With r²SCAN+SOC, we obtain for a cadmium-on-gold substitution (Cd_Au) in alpha-AuTi (1 out of 16) (remark: doubtful: it includes the strain energy of another functional's geometry) an energy of substitution of 0.82 eV.
Calculations on Ge substituting for In (site 1 of 3) in YSc2In3N6 (Pmm2) (1 in 6) with HSE06 (remark: doubtful: it includes the strain energy of another functional's geometry) yield an energy of substitution of 1.59 eV.